First-principles data

With r2SCAN-L, we obtain for V5NiSi2 in P-4m2, no. 115 a DOS within ~0.2 eV of EF of 1.084 states/eV per atom. Calculations on AgCu2AsSe4 in I-42m, no. 121 with DFT-r2SCAN yield a DOS within ~0.2 eV of EF of 0.084 states/eV per atom, a VRH shear modulus G of 20.17 GPa, a modulus of elasticity (Hill average) of 54.67 GPa, a stiffness matrix element C11 of 82.15 GPa, a stiffness matrix element C12 of 56.67 GPa and a stiffness matrix element C13 of 54.27 GPa. Calculations on NbNi2Si in Fm-3m with rSCAN yield a DOS within ~0.2 eV of EF of 0.471 states/eV per atom and a Fermi-surface average of vF of 4.790 10⁵ m/s. With rSCAN, we obtain for NbS in P-6m2, no. 187 ((0001) in-plane biaxial strain of +1.5%) a DOS within ~0.2 eV of EF of 0.635 states/eV per atom and a Fermi-surface average of vF of 5.467 10⁵ m/s. With DFT-r2SCAN, we obtain for Hf4C2AsS in P-6m2, no. 187 (+1% [0001] uniaxial strain) a DOS within ~0.2 eV of EF of 0.317 states/eV per atom, an E(ε) − E(0) of 1.331 meV atom⁻¹ and a uniaxial stress (tension positive) of 2.623 GPa. Calculations on NbMo7 in P4/mmm, no. 123 (under +3.6% shear between [100] and [001]) with optB88-vdW yield a DOS within ~0.2 eV of EF of 0.558 states/eV per atom. Calculations on Ta2Au3 in I4/mmm, no. 139 with vdW-DF3-opt1 yield a DOS within ~0.2 eV of EF of 0.602 states/eV per atom. Calculations on Ni2CuSe6 in C2/m, no. 12 with HSE12 yield a DOS within ~0.2 eV of EF of 0.374 states/eV per atom. Calculations on ZrMoCN in R3m, no. 160 (at a pressure of 6 GPa) with rSCAN yield a DOS within ~0.2 eV of EF of 0.356 states/eV per atom and a Fermi-surface average of vF of 5.167 10⁵ m/s. Calculations on Ti3MoC4 in I4/mmm, no. 139 with rVV10 yield a DOS within ~0.2 eV of EF of 0.307 states/eV per atom. Calculations on Mg4Sn3 in Immm, no. 71 (at a pressure of 1.5 GPa) with DFT-r2SCAN yield a DOS within ~0.2 eV of EF of 0.364 states/eV per atom. Calculations on HfTiSiGe in P21/m (+1.6% biaxial strain in the (001) plane) with TPSS yield a DOS within ~0.2 eV of EF of 0.386 states/eV per atom. Calculations on NbWRu2Rh2 in Imm2, no. 44 (using the NbWRu2Co2 cell parameters) with DFT-HSE06 yield a DOS within ~0.2 eV of EF of 0.894 states/eV per atom. With DFT-PBEsol, we obtain for PdAlF6 in C2/m, no. 12 (remark: doubtful: the average over energy may be far from the value at the Fermi level itself, and can even change the other way) a DOS within ~0.2 eV of EF of 0.741 states/eV per atom. With DFT-HSE06, we obtain for Ca3BeGe6 in Pm, no. 6 a DOS within ~0.2 eV of EF of 0.219 states/eV per atom. With DFT-HSE06, we obtain for Pt2Ni2GeSi in P4mm a DOS within ~0.2 eV of EF of 0.096 states/eV per atom, a VRH shear modulus G of 72.02 GPa, a modulus of elasticity (Hill average) of 194.7 GPa, a stiffness matrix element C11 of 276.4 GPa, a stiffness matrix element C12 of 196.2 GPa and a stiffness matrix element C13 of 165.3 GPa.